Relaxed structures from a DFT study of the gas-phase ligand exchange WH2Cp2 + Al(C2H5)3 → WH(C2H5)Cp2 + AlH(C2H5)2

They can include metastable forms and fragments. Learned potentials proposed many of the starting structures.

The reactants' complex (1 Al, 16 C, 27 H and 1 W atoms, singlet), relaxed in ωB97X-D3(BJ):
45
pbc="F F F"
W 1.154 -1.023 0.113
C 1.438 -0.234 -2.067
H 1.23 0.799 -2.337
C 0.509 -1.301 -2.119
H -0.527 -1.218 -2.436
C 1.141 -2.484 -1.636
H 0.697 -3.476 -1.601
C 2.492 -2.127 -1.3
H 3.263 -2.817 -0.965
C 2.673 -0.724 -1.549
H 3.591 -0.151 -1.438
C 2.413 -2.073 1.636
H 3.257 -2.705 1.369
C 2.478 -0.665 1.912
H 3.363 -0.034 1.906
C 1.162 -0.267 2.31
H 0.857 0.745 2.571
C 0.311 -1.398 2.274
H -0.754 -1.392 2.489
C 1.064 -2.523 1.842
H 0.69 -3.54 1.742
H 0.992 0.667 0.106
H -0.554 -1.012 0.041
Al -0.919 1.191 0.118
C -1.761 1.129 -1.686
H -2.22 2.131 -1.805
H -1 1.097 -2.488
C -2.836 0.062 -1.94
H -3.169 0.017 -2.993
H -3.734 0.254 -1.332
H -2.5 -0.953 -1.661
C 0.022 2.931 0.395
H 0.53 2.966 1.378
H -0.779 3.693 0.463
C 1.008 3.333 -0.709
H 0.524 3.327 -1.702
H 1.442 4.34 -0.573
H 1.859 2.629 -0.764
C -2.111 0.811 1.669
H -1.523 0.788 2.606
H -2.711 1.738 1.765
C -3.069 -0.389 1.619
H -3.604 -0.559 2.57
H -3.837 -0.253 0.843
H -2.552 -1.331 1.363
